Compound & Case & Functional & Remark & Result \\
\hline
4H-SiC(0001), with one H on each top Si atom, after adsorbing 6.1 HF per nm² & removal of one surface atom as SiF4(g), 0.98 nm² cell & rev-vdW-DF2//r²SCAN+rVV10 & not checked against measurements; a rebuilt layer, which a real surface needn't reach; an upper bound; on the hexagonally stacked one of this polytype's two terraces & lowest removal energy found among the sites, with any ligands supplied by the surface 3.27 eV \\
Si(110) surface with H termination & reaction PH3(g) + H* → PH2* + H2(g) (exchange with a surface group; the two bonds swap partners) at a surface Si atom, 1.25 nm² cell & transition-state theory on HSE06-D3(BJ)//r²SCAN+rVV10 & not checked against measurements & log₁₀ of the rate of crossing the barrier from the gas, per free site, in s⁻¹, at p = 1 Torr and T = 400 °C -11.9; log₁₀ of the rate of crossing the barrier from the gas, per free site, in s⁻¹, at p = 1 Torr and T = 600 °C -8.4; log₁₀ of the rate of crossing the barrier from the gas, per free site, in s⁻¹, at p = 1 Torr and T = 800 °C -6.2; log₁₀ of the rate of crossing the barrier from the gas, per free site, in s⁻¹, at p = 1 Torr and T = 1000 °C -4.6 \\
3-atom Sn nucleus on a Co(0001) substrate & lowest form found, unreacted with the surface & RPBE & the same calculation in r2SCAN+rVV10 missed its lab check & energy gain per atom on clustering of isolated adatoms (positive if clustering is favourable) 0.17 eV; detachment energy of one atom to an isolated adatom 0.28 eV; binding energy per atom relative to free atoms (positive = bound) 3.55 eV \\
adsorbed SiI4 on Si-terminated NbSi2(10-12) & - & rev-vdW-DF2 & this method missed its lab check on binding energies; some starts fell apart, so it may be short-lived & ΔG of adsorption at 200 °C and a pressure of 10 Pa, harmonic adsorbate model 0.37 eV; ΔG of adsorption at 300 °C and a pressure of 10 Pa, harmonic adsorbate model 0.63 eV; ΔG of adsorption at 400 °C and a pressure of 10 Pa, harmonic adsorbate model 0.88 eV \\
gaseous SbCl2(NHMe) & name: dichloro(methylamido)antimony & ωB97M-V//ωB97X-D3(BJ) & - & N 2p contribution to the orbital from which the electron is removed in vertical ionisation 73 %; H 1s contribution to the orbital from which the electron is removed in vertical ionisation 10 %; Cl 3p contribution to the orbital from which the electron is removed in vertical ionisation 7 %; r_rms (ionized orbital, vertical ionization) 1.6 angstrom \\
amorphous Ga-Zn-O with Ga:Zn = 1:2 & O atom (bonded to 3 Zn; to 4 Zn without the defect; 2.88 Å from the defect) at interstitial H (charge +1; as a hydroxyl; nearest metals Zn at 2.3 Å, Zn at 2.4 Å, Ga at 2.5 Å, Zn at 2.5 Å and Zn at 2.6 Å) & DFT-r2SCAN & not checked against measurements; a learned potential made the glass; without the cell's charged background, about 0.2 eV higher per unit of positive charge; with the core hole its sign may differ & initial-state O 1s core-level shift (CLS) from the mean O binding energy in the defect-free film -0.54 eV; initial-state ΔBE(O 1s) vs. the same atom without the defect -0.19 eV \\
[Cu(NO3)(OH)(H2O)3](aq) & square pyramidal, doublet, ligand bound by 1 O; ligand, in any protonation state: nitrate & ωB97M-V/SMD//B3LYP-D4 with no outer waters & - & Wiberg bond index (WBI) for Cu–O(ligand) 0.18; Cu-OH bond order (Wiberg) 0.35; minimum Cu–water Wiberg bond order 0.07; highest Wiberg bond index (WBI) between Cu and a coordinated water molecule 0.15 \\
amorphous In-Ga-Zn oxide (In:Ga:Zn = 2:3:1) & Ga atom (bonded to 4 O at 1.81 to 1.87 Å), defect-free, quenched sample 1 & LAK on r²SCAN geometries & such values missed their lab check; a learned potential made the glass & nuclear quadrupole coupling constant C_Q of ⁷¹Ga 18.5 MHz \\